Relaxed structures from a DFT study of a Ge vacancy near the interface of pseudomorphic Ge on Si(001)

They can include metastable forms and reference structures, such as a clean host or a free molecule. Learned potentials proposed many of the starting structures, and made any amorphous part.

A periodic cell (Ge119Si120), relaxed in r2SCAN:
239
Lattice="12.174 0 0 0 12.174 0 0 0 33.8162" pbc="T T T"
Ge 7.915 0.615 0.721
Ge 11.555 1.837 0.716
Ge 3.043 3.044 0.704
Ge 6.704 4.251 0.716
Ge 10.344 5.473 0.721
Ge 1.822 6.698 0.72
Ge 5.48 7.91 0.721
Ge 9.13 9.131 0.714
Ge 0.605 10.352 0.721
Ge 4.263 11.564 0.72
Ge 12.164 0.014 2.174
Ge 3.657 1.228 2.172
Ge 7.308 2.432 2.198
Ge 10.951 3.656 2.198
Ge 2.428 4.86 2.172
Ge 6.095 6.074 2.174
Ge 9.724 7.301 2.176
Ge 1.218 8.527 2.184
Ge 4.867 9.735 2.184
Ge 8.536 10.961 2.176
Ge 1.818 0.642 3.614
Ge 5.475 1.817 3.648
Ge 0.61 4.271 3.648
Ge 4.267 5.447 3.614
Ge 7.905 6.693 3.649
Ge 11.551 7.914 3.627
Ge 3.043 9.131 3.648
Ge 6.708 10.348 3.627
Ge 10.354 11.569 3.649
Ge 9.129 3.044 3.669
Ge 9.735 1.205 5.128
Ge 1.215 2.445 5.112
Ge 4.87 3.643 5.112
Ge 8.524 4.883 5.128
Ge 0.008 6.11 5.098
Ge 3.672 7.265 5.062
Ge 7.3 8.532 5.101
Ge 10.959 9.73 5.101
Ge 2.413 10.997 5.061
Ge 6.077 12.152 5.098
Ge 7.88 0.603 6.576
Ge 11.578 1.795 6.584
Ge 3.043 3.044 6.586
Ge 6.681 4.293 6.585
Ge 10.379 5.485 6.576
Ge 1.844 6.742 6.552
Ge 5.442 7.97 6.552
Ge 9.13 9.131 6.571
Ge 0.643 10.292 6.551
Ge 4.241 11.52 6.551
Ge 3.615 1.169 8.019
Ge 7.277 2.45 8.028
Ge 10.982 3.638 8.028
Ge 2.47 4.919 8.02
Ge 6.113 6.172 8.02
Ge 9.894 7.356 8.031
Ge 1.686 8.663 8.049
Ge 4.399 9.599 8.049
Ge 8.365 10.906 8.031
Ge 12.146 12.091 8.019
Ge 11.845 7.955 9.442
Ge 6.414 10.307 9.442
Ge 1.875 0.316 9.504
Ge 5.409 1.911 9.478
Ge 9.13 3.044 9.477
Ge 0.676 4.176 9.478
Ge 4.21 5.772 9.504
Ge 7.989 6.765 9.472
Ge 10.27 11.497 9.472
Ge 6.009 0.033 10.926
Ge 9.727 1.19 10.919
Ge 1.271 2.27 10.914
Ge 4.814 3.818 10.915
Ge 8.532 4.898 10.919
Ge 0.077 6.055 10.926
Ge 3.497 7.781 10.909
Ge 7.254 8.564 10.927
Ge 11.005 9.698 10.927
Ge 2.588 10.481 10.91
Ge 7.885 0.598 12.366
Ge 11.573 1.793 12.372
Ge 3.043 3.044 12.375
Ge 6.686 4.295 12.372
Ge 10.375 5.49 12.366
Ge 1.87 6.728 12.401
Ge 5.429 7.94 12.397
Ge 9.129 9.131 12.363
Ge 0.656 10.322 12.397
Ge 4.216 11.533 12.401
Ge 3.641 1.216 13.847
Ge 7.289 2.441 13.819
Ge 10.97 3.647 13.819
Ge 2.444 4.871 13.847
Ge 6.06 6.1 13.846
Ge 9.729 7.304 13.836
Ge 8.53 10.958 13.836
Ge 0.026 12.162 13.846
Ge 1.174 8.499 13.892
Ge 4.912 9.763 13.892
Ge 1.827 0.619 15.317
Ge 5.481 1.819 15.295
Ge 9.13 3.044 15.272
Ge 0.605 4.269 15.295
Ge 4.259 5.469 15.317
Ge 7.899 6.7 15.294
Ge 11.529 7.905 15.337
Ge 3.043 9.131 15.299
Ge 6.73 10.356 15.337
Ge 10.36 11.562 15.294
Ge 6.099 0.01 16.779
Ge 9.741 1.224 16.751
Ge 1.214 2.447 16.771
Ge 4.872 3.64 16.771
Ge 8.518 4.864 16.751
Ge 12.161 6.077 16.779
Ge 3.648 7.308 16.77
Ge 7.317 8.516 16.783
Ge 10.943 9.745 16.783
Ge 2.438 10.954 16.77
Si 7.925 0.618 18.175
Si 11.56 1.832 18.168
Si 3.043 3.044 18.174
Si 6.7 4.256 18.168
Si 10.335 5.47 18.175
Si 1.821 6.694 18.171
Si 5.478 7.91 18.172
Si 9.13 9.131 18.192
Si 0.608 10.351 18.172
Si 4.264 11.567 18.171
Si 12.17 0.004 19.525
Si 3.651 1.216 19.529
Si 7.31 2.438 19.533
Si 10.95 3.65 19.533
Si 2.435 4.871 19.529
Si 6.089 6.084 19.525
Si 9.741 7.3 19.535
Si 1.215 8.522 19.527
Si 4.871 9.74 19.527
Si 8.519 10.962 19.535
Si 1.823 0.61 20.889
Si 5.479 1.827 20.889
Si 9.13 3.044 20.899
Si 0.607 4.261 20.889
Si 4.262 5.478 20.888
Si 7.912 6.694 20.892
Si 11.567 7.911 20.893
Si 3.043 9.131 20.887
Si 6.693 10.351 20.893
Si 10.348 11.567 20.892
Si 3.653 7.305 22.248
Si 2.433 10.956 22.248
Si 6.084 0.002 22.253
Si 9.738 1.216 22.256
Si 1.216 2.435 22.25
Si 4.87 3.652 22.25
Si 8.521 4.871 22.256
Si 0.002 6.086 22.253
Si 7.304 8.523 22.25
Si 10.956 9.739 22.25
Si 7.911 0.608 23.613
Si 11.565 1.827 23.613
Si 3.043 3.044 23.61
Si 6.694 4.261 23.613
Si 10.349 5.479 23.613
Si 1.828 6.696 23.61
Si 5.477 7.914 23.61
Si 9.13 9.131 23.611
Si 0.608 10.348 23.61
Si 4.258 11.566 23.61
Si 0 -0.001 24.972
Si 3.65 1.218 24.972
Si 7.303 2.435 24.973
Si 10.957 3.653 24.973
Si 2.435 4.87 24.972
Si 6.086 6.088 24.972
Si 9.739 7.306 24.972
Si 1.218 8.522 24.971
Si 4.868 9.74 24.971
Si 8.52 10.956 24.972
Si 1.825 0.609 26.332
Si 5.476 1.826 26.332
Si 9.13 3.044 26.332
Si 0.609 4.262 26.332
Si 4.26 5.479 26.332
Si 7.912 6.697 26.332
Si 11.566 7.914 26.332
Si 3.043 9.131 26.332
Si 6.694 10.348 26.332
Si 10.347 11.565 26.332
Si 6.085 0 27.692
Si 9.739 1.217 27.692
Si 1.217 2.435 27.692
Si 4.868 3.653 27.692
Si 8.521 4.87 27.692
Si 0.001 6.088 27.693
Si 3.652 7.305 27.693
Si 7.303 8.523 27.693
Si 10.956 9.739 27.693
Si 2.433 10.956 27.693
Si 7.912 0.608 29.051
Si 11.565 1.826 29.052
Si 3.043 3.044 29.053
Si 6.694 4.262 29.051
Si 10.347 5.48 29.051
Si 1.827 6.696 29.054
Si 5.478 7.915 29.054
Si 9.13 9.131 29.053
Si 0.607 10.347 29.054
Si 4.259 11.565 29.054
Si 12.172 -0.001 30.413
Si 3.65 1.218 30.414
Si 7.302 2.435 30.41
Si 10.957 3.653 30.41
Si 2.435 4.87 30.414
Si 6.088 6.089 30.413
Si 9.739 7.305 30.413
Si 1.218 8.521 30.416
Si 4.868 9.741 30.416
Si 8.521 10.957 30.413
Si 1.822 0.608 31.774
Si 5.478 1.825 31.773
Si 9.13 3.044 31.766
Si 0.607 4.262 31.773
Si 4.263 5.48 31.774
Si 7.913 6.696 31.775
Si 11.565 7.912 31.775
Si 3.043 9.131 31.779
Si 6.695 10.35 31.775
Si 10.346 11.566 31.776
Si 6.088 0.002 33.133
Si 9.735 1.223 33.126
Si 1.212 2.435 33.127
Si 4.873 3.653 33.127
Si 8.524 4.865 33.126
Si 12.171 6.086 33.133
Si 3.651 7.303 33.134
Si 7.302 8.522 33.129
Si 10.957 9.739 33.129
Si 2.434 10.959 33.134

A periodic cell (Ge119Si120), relaxed in HSE06:
239
Lattice="12.174 0 0 0 12.174 0 0 0 33.8162" pbc="T T T"
Ge 7.915 0.618 0.707
Ge 11.552 1.842 0.702
Ge 3.041 3.047 0.686
Ge 6.705 4.251 0.702
Ge 10.342 5.475 0.707
Ge 1.821 6.7 0.705
Ge 5.479 7.911 0.706
Ge 9.129 9.134 0.699
Ge 0.604 10.356 0.706
Ge 4.262 11.567 0.705
Ge 12.162 0.019 2.16
Ge 3.657 1.233 2.157
Ge 7.308 2.434 2.189
Ge 10.949 3.659 2.189
Ge 2.425 4.86 2.157
Ge 6.095 6.074 2.16
Ge 9.72 7.303 2.164
Ge 1.216 8.53 2.17
Ge 4.867 9.737 2.17
Ge 8.537 10.964 2.164
Ge 1.816 0.652 3.599
Ge 5.473 1.819 3.641
Ge 0.61 4.274 3.641
Ge 4.267 5.441 3.599
Ge 7.903 6.693 3.642
Ge 11.548 7.918 3.615
Ge 3.042 9.133 3.636
Ge 6.709 10.349 3.615
Ge 10.354 11.573 3.642
Ge 9.128 3.046 3.666
Ge 3.674 7.262 5.045
Ge 2.41 11.005 5.045
Ge 9.733 1.206 5.127
Ge 1.213 2.449 5.109
Ge 4.87 3.644 5.109
Ge 8.524 4.887 5.127
Ge 0.005 6.116 5.091
Ge 7.301 8.536 5.094
Ge 10.957 9.731 5.095
Ge 6.077 12.151 5.091
Ge 1.85 6.739 6.54
Ge 5.44 7.966 6.539
Ge 0.644 10.302 6.539
Ge 4.233 11.528 6.54
Ge 7.876 0.605 6.576
Ge 11.578 1.795 6.585
Ge 3.041 3.047 6.587
Ge 6.678 4.299 6.585
Ge 10.381 5.488 6.576
Ge 9.129 9.133 6.57
Ge 3.612 1.169 8.022
Ge 7.273 2.454 8.03
Ge 10.984 3.639 8.03
Ge 2.471 4.925 8.022
Ge 6.121 6.182 8.022
Ge 9.914 7.366 8.032
Ge 1.708 8.674 8.024
Ge 4.375 9.593 8.024
Ge 8.343 10.901 8.032
Ge 12.136 12.085 8.022
Ge 11.875 7.962 9.448
Ge 6.382 10.305 9.448
Ge 1.878 0.288 9.504
Ge 5.401 1.928 9.484
Ge 9.129 3.046 9.48
Ge 0.683 4.165 9.483
Ge 4.205 5.805 9.505
Ge 8.002 6.774 9.474
Ge 10.255 11.493 9.473
Ge 5.999 0.044 10.93
Ge 9.725 1.19 10.924
Ge 1.278 2.251 10.92
Ge 4.806 3.842 10.92
Ge 8.533 4.902 10.925
Ge 0.085 6.049 10.93
Ge 3.491 7.807 10.939
Ge 7.25 8.568 10.932
Ge 11.006 9.699 10.932
Ge 2.592 10.461 10.942
Ge 7.88 0.598 12.373
Ge 11.573 1.792 12.379
Ge 3.042 3.046 12.384
Ge 6.685 4.301 12.379
Ge 10.378 5.495 12.372
Ge 1.864 6.734 12.419
Ge 5.434 7.95 12.416
Ge 9.128 9.133 12.369
Ge 0.647 10.317 12.416
Ge 4.221 11.535 12.419
Ge 7.287 2.444 13.827
Ge 10.972 3.649 13.827
Ge 9.727 7.306 13.846
Ge 8.531 10.961 13.847
Ge 3.639 1.221 13.861
Ge 2.445 4.872 13.86
Ge 6.056 6.101 13.86
Ge 1.168 8.499 13.915
Ge 4.915 9.768 13.915
Ge 0.028 12.166 13.861
Ge 1.826 0.624 15.336
Ge 5.481 1.821 15.31
Ge 9.129 3.047 15.282
Ge 0.603 4.273 15.31
Ge 4.257 5.47 15.336
Ge 7.897 6.703 15.308
Ge 3.042 9.133 15.318
Ge 10.36 11.565 15.309
Ge 11.521 7.907 15.358
Ge 6.736 10.361 15.358
Ge 6.1 0.015 16.799
Ge 9.741 1.228 16.766
Ge 1.212 2.453 16.79
Ge 4.872 3.641 16.789
Ge 8.517 4.866 16.766
Ge 12.158 6.079 16.799
Ge 3.646 7.31 16.789
Ge 7.317 8.517 16.803
Ge 10.94 9.75 16.803
Ge 2.437 10.958 16.789
Si 7.926 0.622 18.195
Si 11.558 1.835 18.187
Si 3.042 3.047 18.194
Si 6.7 4.258 18.187
Si 10.332 5.471 18.194
Si 1.819 6.697 18.191
Si 5.477 7.913 18.192
Si 9.129 9.134 18.214
Si 0.606 10.354 18.192
Si 4.264 11.57 18.191
Si 12.169 0.007 19.542
Si 3.65 1.22 19.546
Si 7.309 2.441 19.55
Si 10.948 3.652 19.55
Si 2.434 4.874 19.546
Si 6.088 6.086 19.542
Si 1.213 8.525 19.544
Si 4.87 9.742 19.544
Si 9.74 7.302 19.552
Si 8.518 10.966 19.552
Si 1.822 0.613 20.902
Si 5.478 1.83 20.902
Si 9.129 3.047 20.913
Si 0.606 4.263 20.902
Si 4.261 5.481 20.902
Si 7.911 6.697 20.905
Si 11.566 7.913 20.906
Si 3.042 9.134 20.9
Si 6.692 10.354 20.906
Si 10.347 11.571 20.905
Si 6.083 0.005 22.263
Si 9.737 1.219 22.266
Si 1.215 2.438 22.261
Si 4.869 3.655 22.26
Si 8.52 4.874 22.266
Si 0.001 6.088 22.263
Si 3.652 7.308 22.258
Si 7.303 8.526 22.26
Si 10.955 9.742 22.26
Si 2.431 10.959 22.258
Si 7.91 0.611 23.62
Si 11.564 1.829 23.62
Si 3.042 3.047 23.617
Si 6.693 4.264 23.62
Si 10.348 5.482 23.62
Si 1.827 6.698 23.617
Si 5.476 7.917 23.617
Si 9.129 9.134 23.617
Si 0.607 10.35 23.617
Si 4.256 11.569 23.617
Si -0.001 0.002 24.976
Si 3.649 1.221 24.975
Si 7.302 2.438 24.977
Si 10.956 3.656 24.977
Si 2.434 4.873 24.975
Si 6.085 6.091 24.975
Si 9.738 7.309 24.976
Si 1.217 8.524 24.974
Si 4.867 9.743 24.974
Si 8.519 10.959 24.976
Si 1.824 0.611 26.333
Si 5.475 1.829 26.332
Si 9.129 3.047 26.332
Si 0.608 4.264 26.333
Si 4.259 5.482 26.333
Si 7.911 6.7 26.332
Si 11.565 7.917 26.332
Si 3.042 9.134 26.332
Si 6.693 10.351 26.332
Si 10.346 11.568 26.332
Si 6.084 0.002 27.689
Si 9.737 1.22 27.689
Si 1.216 2.438 27.689
Si 4.867 3.656 27.689
Si 8.52 4.873 27.689
Si 0 6.091 27.689
Si 3.651 7.308 27.69
Si 7.302 8.526 27.69
Si 10.955 9.742 27.69
Si 2.432 10.959 27.69
Si 7.911 0.611 29.045
Si 11.564 1.828 29.045
Si 3.042 3.047 29.047
Si 6.693 4.265 29.045
Si 10.346 5.482 29.045
Si 1.826 6.699 29.047
Si 5.477 7.918 29.047
Si 9.129 9.134 29.047
Si 0.606 10.349 29.047
Si 4.258 11.568 29.047
Si 12.17 0.002 30.403
Si 3.649 1.22 30.405
Si 7.301 2.438 30.399
Si 10.956 3.656 30.399
Si 2.434 4.873 30.405
Si 6.087 6.092 30.403
Si 9.738 7.307 30.404
Si 1.217 8.524 30.406
Si 4.867 9.744 30.406
Si 8.519 10.96 30.404
Si 1.821 0.61 31.761
Si 5.477 1.828 31.76
Si 9.128 3.047 31.752
Si 0.606 4.265 31.76
Si 4.262 5.483 31.761
Si 7.912 6.698 31.763
Si 11.563 7.915 31.763
Si 3.041 9.134 31.766
Si 6.694 10.353 31.763
Si 10.345 11.569 31.763
Si 6.088 0.005 33.118
Si 9.734 1.227 33.11
Si 1.21 2.437 33.111
Si 4.873 3.656 33.111
Si 8.523 4.867 33.11
Si 12.169 6.088 33.118
Si 3.65 7.305 33.118
Si 7.301 8.525 33.114
Si 10.956 9.742 33.114
Si 2.433 10.962 33.118

A periodic cell (Ge119Si120, charge -1, net moment 1 μB), relaxed in HSE06:
239
Lattice="12.174 0 0 0 12.174 0 0 0 33.8162" pbc="T T T"
Ge 7.916 0.613 0.713
Ge 11.555 1.839 0.703
Ge 3.043 3.044 0.689
Ge 6.704 4.249 0.703
Ge 10.343 5.475 0.713
Ge 1.821 6.698 0.708
Ge 5.479 7.911 0.708
Ge 9.13 9.131 0.707
Ge 0.606 10.351 0.708
Ge 4.264 11.564 0.708
Ge 12.163 0.014 2.162
Ge 3.657 1.23 2.16
Ge 7.304 2.432 2.191
Ge 10.954 3.657 2.191
Ge 2.428 4.859 2.16
Ge 6.096 6.074 2.163
Ge 9.725 7.303 2.177
Ge 1.218 8.527 2.177
Ge 4.867 9.735 2.177
Ge 8.534 10.959 2.177
Ge 1.816 0.645 3.601
Ge 5.473 1.814 3.647
Ge 0.613 4.275 3.647
Ge 4.269 5.443 3.602
Ge 7.902 6.693 3.648
Ge 11.554 7.918 3.631
Ge 3.043 9.131 3.644
Ge 6.705 10.344 3.631
Ge 10.357 11.569 3.648
Ge 9.129 3.044 3.66
Ge 9.728 1.206 5.123
Ge 1.214 2.444 5.107
Ge 4.871 3.644 5.108
Ge 8.531 4.883 5.123
Ge 0.02 6.116 5.106
Ge 3.676 7.26 5.052
Ge 7.296 8.527 5.112
Ge 10.963 9.736 5.112
Ge 2.409 11.002 5.052
Ge 6.065 12.146 5.106
Ge 7.878 0.594 6.577
Ge 11.569 1.803 6.578
Ge 3.042 3.044 6.582
Ge 6.69 4.285 6.579
Ge 10.382 5.494 6.577
Ge 1.862 6.745 6.562
Ge 5.436 7.95 6.562
Ge 9.13 9.131 6.578
Ge 0.649 10.313 6.562
Ge 4.223 11.517 6.562
Ge 3.596 1.174 8.023
Ge 7.276 2.439 8.029
Ge 10.983 3.649 8.03
Ge 2.49 4.914 8.023
Ge 6.123 6.147 8.027
Ge 9.923 7.369 8.042
Ge 1.723 8.687 8.049
Ge 4.362 9.576 8.049
Ge 8.336 10.893 8.042
Ge 12.136 12.116 8.027
Ge 1.844 0.383 9.53
Ge 5.415 1.868 9.482
Ge 9.13 3.044 9.477
Ge 0.67 4.219 9.482
Ge 4.242 5.705 9.531
Ge 8.006 6.76 9.471
Ge 11.878 7.99 9.462
Ge 6.381 10.271 9.462
Ge 10.253 11.502 9.47
Ge 3.515 7.747 10.828
Ge 2.57 10.513 10.827
Ge 5.994 0.002 10.939
Ge 9.722 1.193 10.926
Ge 1.254 2.326 10.915
Ge 4.832 3.761 10.915
Ge 8.538 4.895 10.926
Ge 0.091 6.085 10.94
Ge 7.246 8.535 10.94
Ge 11.013 9.726 10.94
Ge 7.877 0.587 12.37
Ge 11.569 1.805 12.381
Ge 3.043 3.043 12.39
Ge 6.69 4.282 12.381
Ge 10.383 5.5 12.37
Ge 1.917 6.731 12.393
Ge 5.403 7.901 12.388
Ge 9.13 9.131 12.361
Ge 0.682 10.36 12.388
Ge 4.168 11.53 12.392
Ge 7.291 2.432 13.83
Ge 10.968 3.654 13.83
Ge 9.73 7.308 13.843
Ge 8.53 10.953 13.843
Ge 3.642 1.21 13.853
Ge 2.444 4.876 13.854
Ge 6.065 6.094 13.855
Ge 1.192 8.511 13.865
Ge 4.893 9.75 13.865
Ge 0.02 12.167 13.855
Ge 1.825 0.623 15.329
Ge 5.476 1.82 15.307
Ge 9.13 3.043 15.286
Ge 0.61 4.267 15.308
Ge 4.261 5.464 15.329
Ge 7.903 6.695 15.306
Ge 11.548 7.913 15.325
Ge 3.043 9.131 15.304
Ge 6.711 10.348 15.325
Ge 10.356 11.566 15.306
Ge 6.096 0.003 16.783
Ge 9.74 1.223 16.768
Ge 1.214 2.446 16.788
Ge 4.872 3.64 16.788
Ge 8.52 4.864 16.768
Ge 12.164 6.084 16.782
Ge 3.648 7.307 16.778
Ge 7.311 8.518 16.786
Ge 10.949 9.743 16.785
Ge 2.437 10.954 16.779
Si 7.919 0.615 18.186
Si 11.56 1.83 18.186
Si 3.043 3.043 18.192
Si 6.7 4.257 18.186
Si 10.34 5.472 18.186
Si 1.823 6.695 18.183
Si 5.477 7.91 18.184
Si 9.13 9.131 18.195
Si 0.608 10.35 18.184
Si 4.263 11.566 18.183
Si 12.171 0.001 19.538
Si 3.652 1.215 19.541
Si 7.308 2.436 19.544
Si 10.952 3.651 19.544
Si 2.434 4.872 19.541
Si 6.089 6.086 19.538
Si 9.739 7.301 19.542
Si 1.215 8.522 19.538
Si 4.871 9.739 19.538
Si 8.521 10.96 19.542
Si 1.824 0.608 20.898
Si 5.478 1.827 20.899
Si 9.13 3.044 20.906
Si 0.608 4.261 20.899
Si 4.262 5.479 20.898
Si 7.912 6.695 20.9
Si 11.566 7.911 20.899
Si 3.043 9.131 20.895
Si 6.694 10.35 20.899
Si 10.347 11.566 20.9
Si 6.086 0.001 22.258
Si 9.739 1.216 22.26
Si 1.217 2.434 22.257
Si 4.869 3.653 22.257
Si 8.521 4.871 22.26
Si 0 6.086 22.258
Si 3.653 7.305 22.255
Si 7.304 8.523 22.256
Si 10.956 9.738 22.256
Si 2.433 10.956 22.255
Si 7.912 0.609 23.616
Si 11.565 1.826 23.616
Si 3.043 3.044 23.615
Si 6.694 4.261 23.616
Si 10.348 5.479 23.616
Si 1.827 6.696 23.614
Si 5.478 7.915 23.614
Si 9.13 9.131 23.614
Si 0.608 10.347 23.614
Si 4.259 11.566 23.614
Si 0 -0.001 24.973
Si 3.651 1.218 24.973
Si 7.303 2.435 24.974
Si 10.956 3.652 24.974
Si 2.434 4.87 24.973
Si 6.086 6.088 24.973
Si 9.738 7.305 24.973
Si 1.217 8.522 24.973
Si 4.868 9.74 24.973
Si 8.521 10.956 24.974
Si 1.825 0.608 26.331
Si 5.477 1.827 26.331
Si 9.13 3.044 26.331
Si 0.608 4.261 26.331
Si 4.26 5.48 26.331
Si 7.912 6.697 26.331
Si 11.565 7.913 26.33
Si 3.043 9.131 26.331
Si 6.694 10.348 26.33
Si 10.347 11.565 26.331
Si 6.085 0 27.689
Si 9.739 1.217 27.688
Si 1.217 2.434 27.689
Si 4.868 3.653 27.689
Si 8.521 4.87 27.688
Si 0 6.088 27.689
Si 3.652 7.306 27.69
Si 7.303 8.523 27.689
Si 10.956 9.739 27.689
Si 2.433 10.956 27.69
Si 7.912 0.609 29.045
Si 11.565 1.825 29.045
Si 3.043 3.044 29.047
Si 6.694 4.263 29.045
Si 10.347 5.479 29.045
Si 1.826 6.697 29.047
Si 5.478 7.915 29.047
Si 9.129 9.131 29.047
Si 0.607 10.346 29.047
Si 4.259 11.565 29.047
Si 3.651 1.217 30.405
Si 7.302 2.435 30.401
Si 10.957 3.653 30.401
Si 2.434 4.871 30.405
Si 6.088 6.09 30.404
Si 9.738 7.304 30.405
Si 1.217 8.521 30.407
Si 4.868 9.741 30.407
Si 8.521 10.958 30.405
Si 12.171 12.172 30.404
Si 1.823 0.607 31.762
Si 5.479 1.825 31.762
Si 9.129 3.044 31.756
Si 0.606 4.263 31.762
Si 4.262 5.481 31.762
Si 7.913 6.696 31.765
Si 11.563 7.912 31.764
Si 3.043 9.131 31.767
Si 6.696 10.35 31.764
Si 10.346 11.567 31.765
Si 6.09 0.002 33.121
Si 9.734 1.223 33.114
Si 1.212 2.434 33.111
Si 4.873 3.654 33.111
Si 8.525 4.865 33.114
Si 12.169 6.086 33.121
Si 3.651 7.304 33.12
Si 7.303 8.523 33.117
Si 10.956 9.739 33.117
Si 2.434 10.958 33.12
